Calculated properties

Ti₃Cu₄SiGe (P-62m)
functional: PET-OMAD-S (machine-learned potential)
Voigt–Reuss–Hill shear modulus: 71.14 GPa
Young's modulus (Voigt–Reuss–Hill average): 183.2 GPa
highest phonon frequency at q = 0 for the cell used in the calculation: 375.7 cm^-1
relative energy E_rel (reference: P-6 ordering): 0.598 meV/atom
Poisson's ratio (Hill): 0.288
polycrystalline longitudinal sound velocity: 5.925 km/s